Simulation summary

Compound & Symmetry & System & Theory & Remark & Result & experiment \\
\hline
MoS2 & - & sheet, -1.6% uniaxial strain in its plane, at right angles to a shortest lattice vector & PBEsol & - & lowest optical phonon at the zone centre (negative if imaginary) 286.3 cm⁻¹ & - \\
Al$_3$B$_5$P$_8$ & P3m1 & - & PBE+D3(BJ) & - & formation energy 0.0 eV/atom & - \\
Nb4VC5 & R-3m & - & PBEsol & - & volume 11 Å³/atom & - \\
ordered CuS$_{0.5}$Se$_{0.5}$ & P3m1 & -2.25% biaxial strain parallel to (0001) & r2SCAN & - & calculated band gap 0.0 eV & - \\
MnTe (manganese telluride) & P6$_3$/mmc & P = 2 GPa & revPBE & - & mean Fermi velocity 3.157 10⁵ m/s; largest spin moment on one atom 3.532 μB & MnTe (NiAs type, P63/mmc) at ambient pressure: ordered moment = 5 μB (for Mn) \\
NaLiI$_6$O$_{16}$ & P$\bar{4}$ & +1.6% biaxial strain parallel to (100) & HSE06@PBE & doubtful: the cells may differ in a second way, such as a distortion that only some of them made, so their differences needn't come from the stated change & calculated smallest direct gap 4.346 eV & - \\
PdPtSTe & Pmm2 & - & PBEsol & - & mean Fermi velocity 3.167 10⁵ m/s & - \\
4H-silicon carbide & - & (0001)-plane biaxial strain: -3.6%, cell clamped out of plane & PBE & - & hole mass (harmonic mean over directions) 0.762 m_e & unstrained SiC (4H, P63mc): hole mass = 1 m_e (300 K) \\